## substitutional F at the O site in low-density amorphous InGaZnO4 (ρ = 5.53 g/cm³), at an O site originally bonded to Ga at 1.81 Å, Zn at 1.92 Å, In at 2.13 Å
DD-PBE0 results
remark: a learned potential made the glass; not checked against measurements; one site in one model
energy of reaction of ½F2 with the oxygen vacancy of charge 0 to give a filled site of charge +1 (Fermi level at the bottom of the conduction band, negative if energetically favourable): -3.42 eV
energy of reaction of ½F2 with the oxygen vacancy of charge +2 to give a filled site of charge +1 (Fermi level at the bottom of the conduction band, negative if energetically favourable): -5.56 eV